compound	symmetry	method	frequency of the strongest IR mode [cm-1]	absolute infrared intensity of the most intense band [km/mol]	IR intensity summed over all modes [km/mol]	highest polar LO phonon frequency [cm-1]
Ni2Si(P2O7)2	C2/c	r²SCAN+U and HSE06	975	2972	16473	1321